{"compound": "intermetallic ZrTaRu", "space_group": "I4mm", "method": "PBEsol", "formation energy [eV per atom]": -0.36}
{"compound": "platinum silver boride Pt₂AgB", "space_group": "R3m", "method": "PET-MAD-S 1.6 (machine-learned potential)", "formation energy [eV per atom]": -0.14}